Calculated properties

DFT (r2SCAN) gives the CaMgYZn (110) surface (F-43m) (thickness t = 7.8 Å) a surface energy of 0.85 J m-2.
mBEEF gives a Nb substitutional on Sc in MgSc2Si2 (P4/mbm) (1 in every 12 substituted) (remark: doubtful: it includes the strain energy of another functional's geometry) a ΔE_sub of 1.13 eV.
HSE12s gives the BaPtAl2 (001) surface (Cmcm) (thickness t = 7.3 Å) a computed VBM–CBM gap of 0.00 eV.
r2SCAN+rVV10 predicts that the Co2PdNi4 (11-20) surface (R-3m) (thickness t = 5.0 Å) (remark: doubtful: it includes the strain energy of another functional's geometry) has a surface energy of 2.48 J m-2.
MACE-MPA-0 (machine-learned potential) predicts that a Fe substitutional on Si in Mg2GeSiN4 (Pmn2_1) (1 in every 4 substituted) has a ΔE_sub of 4.25 eV.
TASK predicts that an Au substitutional on Cd (site 2 of 2) in Mg3Cd2HgS6 (Cm) (1 in every 6 substituted) has a computed maximum gap around the Fermi energy of 2.257 eV and a computed HOMO-LUMO gap of 0.115 eV.
M06-2X gives a H substitutional on O (site 2 of 2) in ramsdellite TiO2 (1 in every 16 substituted) a total spin moment per cell of 1 μB and a largest local spin magnetic moment μ_spin of 0.453 μB.
r2SCAN+SOC gives a Lu substitutional on La (next to 12 La) in La7Zr (Fm-3m) (1 in every 28 substituted) (remark: doubtful) a ΔE_sub of 0.11 eV.
DFT (r2SCAN) predicts that an I substitutional on Se (6-fold site) in YSc6Se8 (I4/mmm) (1 in every 16 substituted) has a N(E) within ~0.4 eV of EF of 0.398 states/eV per atom.
vdW-DF-cx predicts that a Si substitutional on Ge in Sc4Ir7Ge6 (Im-3m) (1 in every 12 substituted) (remark: doubtful: it includes the strain energy of another functional's geometry) has a ΔE_sub of -0.70 eV.
DFT (PBEsol) predicts that a Se substitutional on Ti in half-Heusler TiPtGe (F-43m) (1 in every 8 substituted) has a ΔE_sub of 2.73 eV.
DFT (r2SCAN) gives neutral antisite Ga on the Ir sublattice (10-fold site) in Y4Ir4Ga (C2/m) (27-site supercell, all Δμ = 0 relative to the elemental phases) an E_form of 0.81 eV.
hybrid DFT (HSE06) gives MoWRh4 (P-1) a N(E) within ~0.4 eV of EF of 0.538 states/eV per atom.
PET-OMat-S (machine-learned potential) gives a Cd substitutional on In (site 1 of 4) in In4NPAs2 (Pm) (1 in every 16 substituted) a ΔE_sub of 0.77 eV.
r2SCAN+SOC predicts that Li substituting for Al in purple plague (AuAl2) (Fm-3m) (1 in 32) (remark: doubtful) has a N(E) within ~0.4 eV of EF of 0.315 states/eV per atom.
hybrid DFT (HSE06) gives Sc2BiSbO8 (Immm) a Debye temperature derived from elastic moduli of 553.7 K.